* AlHBrI [P-3m1]: HSE06+D3(BJ) heat of formation -0.38 eV atom⁻¹
* Zn4PbSe5 [I4/mmm]: PET-OMat-S (machine-learned potential) heat of formation -0.35 eV atom⁻¹
* Sn4Ni2Ag [R-3m]: MS1 (remark: doubtful: it includes the strain energy of another functional's geometry) heat of formation -0.22 eV atom⁻¹
* TiN [F-43m]: DFT-r2SCAN heat of formation -1.67 eV atom⁻¹ [experiment: TiN (cubic, Fm-3m): formation enthalpy = -336.4 kJ/mol (298 K)]
* Be2C3 [Pnnm]: DFT-r2SCAN heat of formation 0.24 eV atom⁻¹
* Pd3Y2In [P4/mmm]: OFR2 heat of formation -0.76 eV atom⁻¹
* AuAg2CsS2 [C2/c]: DFT (LDA) (remark: doubtful: it includes the strain energy of another functional's geometry) heat of formation -0.43 eV atom⁻¹
* TaSTe [F-43m]: vdW-DF-cx heat of formation -0.80 eV atom⁻¹
* HfZr5N6 [P-62m]: DFT-r2SCAN heat of formation -1.62 eV atom⁻¹
* Ge3C4 [C2/m]: DFT-PBEsol heat of formation 0.58 eV atom⁻¹
* Zn4Nb [R-3m]: PET-OMat-S (machine-learned potential) heat of formation 0.06 eV atom⁻¹
* ordered SrAuIn0.5Ga2.5 [C2]: GAM heat of formation -0.28 eV atom⁻¹